Simulation summary

ωB97M-V//ωB97X-D3(BJ) predicts that the gas-phase dissociative ionization e⁻ + GaMe(OMe)2 → Ga(OMe)2 + CH3⁺ + 2 e⁻ (remark: not checked against measurements) has a 0 K thermochemical threshold energy of 13.00 eV.